With DFT-HSE06, we obtain for rhombohedral Sc2Y (R-3m, no. 166) a formation energy from the elements of 0.1 eV/atom.

With WC, we obtain for orthorhombic NiSr2Si3 (Pmm2, no. 25) a formation energy from the elements of -0.6 eV/atom.

With DFT-r2SCAN, we obtain for orthorhombic Al3PAsSb (Imm2, no. 44) a formation energy from the elements of -0.5 eV/atom.

Calculations on trigonal Zr3TiSSe7 (P3m1, no. 156) with DFT (LDA) yield a formation energy from the elements of -1.3 eV/atom.

Calculations on tetragonal LaSc4 (I4/m, no. 87) with MS1 yield a formation energy from the elements of 0.1 eV/atom.

Calculations on trigonal Re2WO8 (P-3m1, no. 164) with DFT-PBEsol (remark: doubtful: it includes the strain energy of another functional's geometry) yield a formation energy from the elements of -1.7 eV/atom.

With r2SCAN-L, we obtain for HfZrTa2Ge2 (I4mm) a formation energy from the elements of -0.6 eV/atom.

Calculations on trigonal Zn2AgPd2Ca (P-3m1, no. 164) with BEEF-vdW yield a formation energy from the elements of -0.4 eV/atom.

With RPA@r2SCAN, we obtain for monoclinic H2AlCoO4 (Cm, no. 8) a formation energy from the elements of -1.8 eV/atom.

With DFT-r2SCAN, we obtain for tetragonal ZnCdMg2S4 (P-4m2, no. 115) a formation energy from the elements of -1.3 eV/atom.

Calculations on orthorhombic SnTiBa2O6 (Amm2, no. 38) with DFT (LDA) (remark: doubtful: it includes the strain energy of another functional's geometry) yield a formation energy from the elements of -3.0 eV/atom.

Calculations on trigonal Sn4S6TeSe (P3m1, no. 156) with DFT (LDA) (remark: doubtful: it includes the strain energy of another functional's geometry) yield a formation energy from the elements of -0.4 eV/atom.

Calculations on cubic Al4NbZr (F-43m, no. 216) with DFT-r2SCAN yield a formation energy from the elements of -0.5 eV/atom.

Calculations on orthorhombic AlGa2In2As5 (Imm2, no. 44) with DFT-r2SCAN yield a formation energy from the elements of -0.5 eV/atom.

With PET-MAD-S 1.6 (machine-learned potential), we obtain for monoclinic Al2In3SbS6 (C2/m, no. 12) a formation energy from the elements of -0.7 eV/atom.

With vdW-DF3-opt2, we obtain for cubic Li2AuHf (F-43m, no. 216) a formation energy from the elements of -0.2 eV/atom.